Computed values

V5W3Pd4 (I4mm), ordered I4mm structure with 50% unlike-atom pairs
functional: hybrid DFT (HSE06)
average DOS within approximately ±0.4 eV of the Fermi level: 0.507 states/eV per atom

Sn2TiS2Se4 (P3m1)
functional: DFT (r2SCAN)
remark: doubtful: it includes the strain energy of another functional's geometry
E_form: -0.72 eV per atom